Task: estimate the PBEsol result for a CuInP2S6-type monolayer of CuYP2Se6 (relaxed from a polar start, dipole pointing up) (remark: not checked against measurements; another form is lower than the polar one).
Answer: lattice parameter a 6.427 Å, thickness t between the top and bottom planes of atoms 3.49 Å, out-of-plane polarization P_2D (positive upward) 2.21 pC/m and V(top vacuum) − V(bottom vacuum) 0.250 V